DFT-r2SCAN run on Hf₃BN₂ (No. 71), O interstitial defect (Oᵢ) finished: binding energy of one added O atom = 1.15 eV, volume that one added O atom takes up = 9.0 Å³, change of the cell's net moment with one O atom added = 0.00 μB
DFT-PBEsol run on Ni₅B₂ (No. 15), O interstitial defect (Oᵢ) finished: binding energy of one added O atom = -0.55 eV, volume that one added O atom takes up = 7.2 Å³, change of the cell's net moment with one O atom added = 0.00 μB
r2SCAN+rVV10 run on ordered Cd₀.₅Zn₀.₅Te (No. 122), O interstitial defect (Oᵢ) finished: binding energy of one added O atom = 0.43 eV, volume that one added O atom takes up = 12.1 Å³, change of the cell's net moment with one O atom added = 0.00 μB
r2SCAN+rVV10 run on MgHg₂Se₂S (No. 36), O interstitial defect (Oᵢ) finished: binding energy of one added O atom = 0.95 eV, volume that one added O atom takes up = 6.9 Å³, change of the cell's net moment with one O atom added = 0.00 μB